According to DFT (LDA), 6-layer WS2 with stacking order AbA-CaC-AbA-BcB-AbA-BcB (anion positions in capital letters, lowest atomic plane first) (remark: not checked against measurements) has an interlayer distance between the facing atomic planes of layers 1 and 2 from the bottom of 2.935 Å, an interlayer distance between the facing atomic planes of layers 2 and 3 from the bottom of 2.943 Å, an interlayer distance between the facing atomic planes of layers 3 and 4 from the bottom of 2.943 Å, an interlayer distance between the facing atomic planes of layers 4 and 5 from the bottom of 2.943 Å and an interlayer distance between the facing atomic planes of layers 5 and 6 from the bottom of 2.935 Å.
At the rev-vdW-DF2 level, a 3-layer stack of α-In2Se3-type In2S3 (fourfold side down) in AbBcA BaAcB AbBcA stacking (anion positions in capital letters, lowest atomic plane first) (remark: not checked against measurements; rough, as the gap is nearly or fully closed) shows an interlayer distance between the facing atomic planes of layers 1 and 2 from the bottom of 2.914 Å and an interlayer distance between the facing atomic planes of layers 2 and 3 from the bottom of 2.912 Å.